Simulation summary

SrRuN$_{3}$ (space group P2/m, No. 10) | r²SCAN | wavelength of the dip in R(λ): 630 nm | minimum reflectance of the dip: 41 %
Bi$_{4}$As$_{3}$ (space group R-3m, No. 166) | r2SCAN+rVV10 | occupation n_4p per As atom: 3.5 | band center ε_4p − E$_{F}$ of occupied As states: -3.22 eV
C12H8Cl2N4Ni (space group P21/c) | r2SCAN+rVV10 | E$_{f}$: 0.0 eV per atom
CsTl$_{2}$HgBr$_{6}$ (space group Cm, No. 8) | r2SCAN+rVV10 | E$_{f}$: -0.9 eV per atom
CaEuAu$_{2}$In$_{4}$ (space group Amm2, No. 38) | r²SCAN | ρλ product along the least favorable axis: 28.3 ×10⁻¹⁶ Ω m²
RaNi$_{2}$(AsO$_{4}$)$_{2}$ (space group R-3, No. 148) | r2SCAN+U | V/N: 13 Å3/atom
LaAlO$_{3}$ (space group P-1, No. 2) | r²SCAN | density of states effective mass for electrons: 0.85 m_0 | effective density of states in the conduction band at room temperature: 2e+19 cm^-3 | energy separation to the next conduction band: 0.12 eV | hole mass: 9.6 m_0 | hole density-of-states effective mass: 13 m_0 | N$_{v}$ at room temperature: 1.2e+21 cm^-3
HfCuSi (space group Pnma, No. 62) | r²SCAN | interband ε$_{2}$ at 0.5 eV: 37 | interband ε$_{2}$ at 0.75 eV: 32 | interband ε$_{2}$ at 1 eV: 29 | interband ε$_{2}$ at 1.25 eV: 23 | interband ε$_{2}$ at 1.5 eV: 18 | interband ε$_{2}$ at 2 eV: 19
Cs$_{2}$SrHgCl$_{6}$ (space group Fm-3m, No. 225) | r2SCAN+rVV10 | formation energy relative to the convex hull: 31 meV atom⁻¹ | cohesive energy E$_{c}$: 3.29 eV per atom | volumetric mass density: 3.93 g/cm3 | energy of formation including the spin-orbit interaction: -2.074 eV per atom
TiVWAl (space group F-43m) | r²SCAN | logarithmic derivative of the magnetic moment with respect to volume: 3.57 | bulk modulus (K): 168 GPa
Na2CuSnSe4 (space group I-4) | r2SCAN+rVV10 shifted to the HSE06 gap | computed onset–gap separation (E$_{onset}$ − E$_{gap}$): 0.56 eV | direct absorption edge (α = 10 μm⁻¹): 1.61 eV | 589 nm absorption coefficient due to k-conserving transitions: 2.5 per μm | ideal solar conversion efficiency of a 0.5 micron thick PV cell without phonon-assisted absorption: 17.0 %
Sr$_{2}$MgIrO$_{6}$ (space group Fm-3m, No. 225) | HSE | computed minimum direct band gap: 1.66 eV